1. GaB5N6 (P-62m), -0.8% biaxial strain in the (11-20) plane: HSE06@PBE calculated smallest direct gap 5.269 eV
2. potassium germanium iodide (R3m): r2SCAN density 3.723 g/cm³, mean distance to the nearest neighbour 2.939 Å, lattice constant a 8.275 Å, lattice constant c 11.11 Å, mean distance from the K site to its 3 nearest neighbours 3.712 Å
3. B$_6$PN$_5$ (P31m): r2SCAN volume 7 Å³/atom
4. SnPdAuBi (P3m1): r2SCAN density of states within about 0.2 eV of the Fermi level 0.397 states/eV per atom, mean Fermi velocity 9.498 10⁵ m/s